First-principles data

Formula  Space group  System  Functional  Remark  Result
polar Pca2₁ phase of HfO2 with 6.25 cat.% Y and compensating vacancies on 1.56% of O sites  -  film orientation (001), biaxial strain 0%, alloy model: one Hf30Y2O63 SQS, domain state: single, tensor axes: 1 = long axis, 3 = P direction from the fluorite reference  GGA-PBEsol  not checked against measurements  piezoelectric charge constant d33,f of a clamped film, perpendicular to the film plane -3.35 pm/V
polar Pca2₁ phase of HfO2 with 6.25 cat.% Al and compensating vacancies on 1.56% of O sites  -  on a (111) polar-phase template at +2% epitaxial strain, in its own energetically favored orientation, one Hf30Al2O63 quasirandom configuration  r2SCAN+rVV10  -  cell volume normalized per cation site 33.43 Å3; σ∥ (mean in-plane stress, tensile positive) 3.5 GPa
bare monoclinic ZrO2(-111)  -  Cl atom (in Cl3Si; bonded to Si) of reacted SiCl4 (split into Cl3Si (on O and Zr) and Cl (on Zr)), coverage 0.75 per nm²  PBEsol ΔSCF on r2SCAN+rVV10 geometries  not checked against measurements; other products may be lower  Cl 2p3/2 binding energy minus that of Cl bonded to Si in gaseous SiCl4 -1.08 eV
unpassivated monoclinic HfO2(-111) surface  -  reaction Hf(NMe2)4 → Hf(NMe2)3* + NMe2* (dissociative adsorption), 1.31 nm² surface cell  r2SCAN+rVV10  other bonds change too; the saddle covers only a later part of the step  transition-state Bader charge of the reacting O atom -1.37 e; transition-state Bader charge of the reacting N atom -1.22 e
IrAl  Pm-3m  free-standing 2.96 nm thick (110) film, 14 atomic layers  r²SCAN  not checked against measurements  E − E_bulk per atom at 0 K 0.111 eV atom⁻¹; excess energy normalized by the nominal surface area at 0 K 1.97 J/m^2
Si DB (Ge, O and Si back bonds) + H near the interface of HfO2/SiO2 with Si0.75Ge0.25(001) pseudomorphic to Si  -  0.6 Å below interface 1 on the Si0.75Ge0.25 side, top SiO2/Si0.75Ge0.25(001) interface  r²SCAN  one site in one model; a lower structure may be missing; the same calculation in HSE06 missed its lab check  binding energy Eb referenced to an isolated H atom, positive for a bound state, with the defect charge unchanged at 0 3.54 eV; binding energy with respect to free atomic hydrogen (positive if favorable) for a Fermi level at the Si0.75Ge0.25 valence band edge 3.54 eV; H binding energy Eb (free-atom reference, positive if bound, EF at Si0.75Ge0.25 midgap) 3.54 eV; hydrogen binding energy referenced to the isolated atom in the n-type limit (Fermi energy at the CBM of Si0.75Ge0.25, positive if favorable) 3.54 eV
C54 TiSi2(001) / 2.6 O atoms per nm² / bcc Mo(110) junction  -  bottom-to-top sequence, commensurate at 4:11 surface unit cells, largest strain 2%, close-packed rows of consecutive crystals misoriented by 13°, indexed with a < b < c  PBEsol + Landauer transport  the same calculation in r2SCAN missed its lab check on sharp joins of pure metals; an idealized interface  specific resistance 2.09 fΩ m²; avg. electron reflectance as seen from the bottom TiSi2 side 45.5 %; mean electron reflection probability for incidence from the upper Mo 75.7 %; Landauer conductance divided by cross-sectional area 0.2894 ×10¹⁵ S/m²
HfN  #225  Na impurity, Δμi ≤ 0 and vacancy E_f ≥ 0 as the only bounds on the rich limits, no limits from other compounds  r²SCAN  not checked against measurements  Hf-rich equilibrium activation enthalpy of interstitial diffusion, with its most stable site as the zero of energy 10.36 eV; N-rich equilibrium activation enthalpy of interstitial diffusion, with its most stable site as the zero of energy 11.24 eV